Simulation summary

At the r²SCAN level, Gd3CuGeS7 in P6_3, hexagonal (300 K) shows an a-axis lattice thermal conductivity of a single 100 nm grain of 1.3 W/(m·K), an intragranular κ_lat along the b axis (grain size 100 nm) of 1.3 W/(m·K) and an intragrain lattice thermal conductivity along c for a grain size of 100 nm of 1.6 W/(m·K).

According to HSE06+SOC, CdIn2Se4 (cadmium indium selenide) in I-42m, tetragonal has a Seebeck tensor component S_aa at 900 K without doping of -586 uV/K and an undoped thermopower at 900 K with ∇T along c of -634 uV/K.

According to r²SCAN, PbCu2O2 in C2/c, monoclinic has a formation energy of -0.8 eV atom⁻¹.

According to r²SCAN, NiSn2Te2F2 in P-4m2, tetragonal (remark: has imaginary modes; without LO-TO splitting) has a highest-frequency Γ mode without LO–TO splitting of 207 1/cm.